Computed values

Compound  Space group  Case  Theory  Computed energy band gap [eV]
ScGeSe3  Cmc21  +1% biaxial strain in the (010) plane  rVV10  0.00